At the r2SCAN+rVV10 level, Zr2WO7 (P1) shows a magnetic moment of 0.00 μB/atom.

According to r²SCAN, V₂Ni (Cmmm) has a magnetic moment of 0.00 μB/atom.

At the r²SCAN level, Ti₂CuSn (Pmmn) shows a magnetic moment of 0.00 μB/atom.

At the r2SCAN+rVV10 level, ZrVSbO7 (P21/m) shows a magnetic moment of 0.00 μB/atom.

According to r²SCAN, NaCaAs (P-62m) has a magnetic moment of 0.00 μB/atom.

At the r²SCAN level, Ca₂NiAg (Imma) shows a magnetic moment of 0.00 μB/atom.

At the r²SCAN level, GaAl₂BN₄ (P4₂/mmc) shows a magnetic moment of 0.00 μB/atom.

At the r²SCAN level, VCo₄Be₂₀Al₅ (I4̄) shows a magnetic moment of 0.13 μB/atom.

According to r²SCAN, Cu₃InO₆ (Cm) (remark: the magnetic order is undecided) has a magnetic moment of 0.13 μB/atom.

According to r²SCAN, LaBiFe₂O₆ (Pmn2₁) has a magnetic moment of 0.00 μB/atom.

At the r²SCAN level, Ti₄Mn (R3̄c) shows a magnetic moment of 0.17 μB/atom.

At the r²SCAN level, V₂RuAg (Cmmm) shows a magnetic moment of 0.00 μB/atom.

According to r2SCAN+rVV10, BiSc₂AlTe₅ (P2₁/m) has a magnetic moment of 0.00 μB/atom.

At the HSE06 level, TcO₃ (Pnma) shows a magnetic moment of 0.00 μB/atom.

At the r²SCAN level, Y₃ScP₄ (C2/m) shows a magnetic moment of 0.00 μB/atom.

At the r²SCAN level, Sc₂₉Ta₈Ag₃₈Al₅ (I4̄2m) (remark: the magnetic order is undecided) shows a magnetic moment of 0.01 μB/atom.

At the r2SCAN+rVV10 level, ordered Sb₂Se₂.₅S₀.₅ (Pmn2₁) shows a magnetic moment of 0.00 μB/atom.

According to r²SCAN, Ca2SiO4 (C2/c) has a magnetic moment of 0.00 μB/atom.

According to HSEsol, RbLi₃TiS₄ (P1̄) has a magnetic moment of 0.00 μB/atom.

At the r2SCAN+rVV10 level, MgSnO (P4/mmm) shows a magnetic moment of 0.00 μB/atom.

At the r²SCAN level, CoInSn2 (P4/nmm) (remark: the magnetic order is undecided) shows a magnetic moment of 0.00 μB/atom.

According to r²SCAN, ZrFe2Ge2 (I4/mmm) (remark: the magnetic order is undecided) has a magnetic moment of 0.00 μB/atom.

According to r²SCAN, BaB₄O₇ (Pmn2₁) has a magnetic moment of 0.00 μB/atom.

At the r²SCAN level, Ba3RhSe5 (P63/mcm) (remark: the magnetic order is undecided) shows a magnetic moment of 0.10 μB/atom.